rubidium tin indium bromide RbSnInBr6 (P312) by vdW-DF-cx => computed E_gap 1.74 eV
CaCu2Sn2 (C2/m), -1% uniaxial strain along [001] by BLYP => atomic volume 23.1 Å3/atom
Li2InAlS2Se2 (C2) by r2SCAN => reciprocal of the direction-averaged inverse hole effective mass 0.635 mₑ
Zr-Ta-Ru compound ZrTaRu2 (Fm-3m) by HISS => DOS near EF (about ±0.2 eV) 0.422 states/eV per atom, average Fermi velocity 5.099 10⁵ m/s, modulus of rigidity (Hill average) 110.1 GPa, isotropic Young's modulus in the Voigt–Reuss–Hill (VRH) scheme 288.1 GPa, C11 412.7 GPa, C12 169.0 GPa
WCuAl (P4/nmm) by r2SCAN => DOS near EF (about ±0.4 eV) 0.382 states/eV per atom, Γ-point frequency of the computational cell's topmost phonon branch 309.1 cm^-1
VTa4 (R-3m) by vdW-DF => computed E_gap 0.00 eV
aluminum orthoniobate (AlNbO4) (F-43m) by SOGGA => atomic volume 23.6 Å3/atom
SiC (P-6m2), -0.5% uniaxial strain along [11-20] by GFN1-xTB (tight binding) => ΔE vs. the undeformed cell 0.438 meV atom⁻¹, uniaxial stress (+ tensile, − compressive) -1.727 GPa
D022 VNi3 (I4/mmm), (001) in-plane biaxial strain of -0.75% by PET-OMAD-S (machine-learned potential) (remark: without LO-TO splitting) => top zone-centre optical mode 280 cm^-1
LiGaSeS (I212121) by r2SCAN => unit-cell edge length a 5.657 Å, b-axis length 5.787 Å, lattice parameter c 10.54 Å, calculated density 3.612 g/cm3, mean nearest-neighbour distance 2.360 Å
Y-Au compound YAu2 (I4/mmm) by PET-OMAD-S (machine-learned potential) => bulk modulus K 107 GPa
Sn2PtSeS5 (Cm) by rVV10 => reciprocal of the direction-averaged inverse hole effective mass 0.382 mₑ, modulus of rigidity (Hill average) 20.64 GPa, isotropic Young's modulus in the Voigt–Reuss–Hill (VRH) scheme 52.30 GPa, Γ-point frequency of the computational cell's topmost phonon branch 304.5 cm^-1, Sn2PtSe6–Sn2PtS6 mixing energy (P-31m endmembers as reference) 2.518 meV atom⁻¹, VRH Poisson's ratio 0.267
calcium palladium hydride Ca2PdH4 (I4/mmm) by HSE06 (remark: without LO-TO splitting) => top zone-centre optical mode 1814 cm^-1
MgSc2SnO6 (R3) by vdW-DF-C09 (remark: doubtful: it includes the strain energy of another functional's geometry) => formation energy per atom -3.15 eV/atom
BaSrGa4O8 (P-31m) by PBEsol => modulus of rigidity (Hill average) 37.77 GPa, isotropic Young's modulus in the Voigt–Reuss–Hill (VRH) scheme 100.5 GPa, C11 156.9 GPa, C12 97.72 GPa, C13 60.30 GPa, C33 145.4 GPa
cobalt rhodium silicide CoRhSi4 (I422) by MS2 (remark: doubtful: it includes the strain energy of another functional's geometry) => CoSi2–RhSi2 mixing energy (I4/mcm endmembers as reference) 42.73 meV atom⁻¹